{"formula": "O-enriched TiN(001)/monoclinic HfO₂(010)/TiN(001) heterostructure (O excess of 3.7 nm⁻²)", "case": "interstitial H (2.7 Å into the electrode from the electrode's outer plane; nearest its centre are H at 0.0 Å, N at 1.0 Å and Ti at 1.9 Å) in a stack", "xc": "PBEsol on r²SCAN geometries", "remark": "atoms' shifts narrowly missed their lab check; one small model of the interface", "initial-state Ti 2p binding-energy shift caused by the defect (one atom 2.8 Å from the defect's centre) [eV]": 0.03, "initial-state Ti 2p binding-energy shift caused by the defect (one atom 2.9 Å from the defect's centre) [eV]": 0.02, "initial-state Ti 2p binding-energy shift caused by the defect (one atom 3.0 Å from the defect's centre) [eV]": 0.12, "initial-state N 1s binding-energy shift caused by the defect (mean over 2 atoms 3.1 Å from the defect's centre) [eV]": 0.03, "initial-state N 1s binding-energy shift caused by the defect (mean over 2 atoms 3.2 Å from the defect's centre, the lower in value of 2 sorts there) [eV]": 0.04, "initial-state N 1s binding-energy shift caused by the defect (one atom 3.2 Å from the defect's centre, the higher in value of 2 sorts there) [eV]": 0.09}